MgZnW2O8 (P2); rSCAN; calculated E_g 3.18 eV
ordered MoS₀.₅Se₁.₅, sheet, -3% uniaxial strain along a shortest lattice vector; vdW-DF-cx; calculated E_g 1.57 eV
Sc3InGa2N6 (C2/m), C2/m order with 53% unlike pairs; DFT-PBEsol; calculated E_g 1.64 eV
GaN₃Sc₂ (P3̄m1); DFT-PBEsol; calculated E_g 0.72 eV